crystal	space group	system	theory	d_min(Mo–O), q = +6 [Å]	d_min(Mo–O), q = +5 [Å]	d_min(Mo–O), q = +4 [Å]	d_min(Mo–O), q = +3 [Å]	d_min(Mo–O), q = +2 [Å]	d_min(Mo–O), q = +1 [Å]
cubic Sc2O3	Ia-3, cubic	Mo interstitial	DFT-HSE06	1.87	1.86	1.94	2.07	2.11	2.16